Calculated properties

DD-PBE0 on HSE06 geometries gives N on C's site next to interstitial O in 4H-SiC (space group P63mc) (4H polytype, charge 0, spin 1/2, on the quasi-cubic site of C, about Cs symmetry, nucleus: C with 4 Si at 1.88 to 1.90 Å, 3.57 Å from the atom with the most spin) (remark: this charge is never the stable one) a carbon-13 contact hyperfine coupling of 21.9 MHz, a dipolar part of the ¹³C hyperfine interaction, (A∥ − A_iso)/2 of 0.14 MHz and a Voronoi spin population of the atom of 0.004 electrons.